First-principles data

Compound; Symmetry; System; Method; Largest spin moment on one atom [μB]; observed
ordered NaCl₀.₇₅Br₀.₂₅; #71; neutral missing Br atom (VBr), -0.75% biaxial strain in the (100) plane, 32-atom supercell; DFT-PBE; 0.014; -
rhodochrosite (manganese carbonate); #167; -; DFT-r2SCAN; 4.563; ordered moment = 5 μB (calcite, for Mn)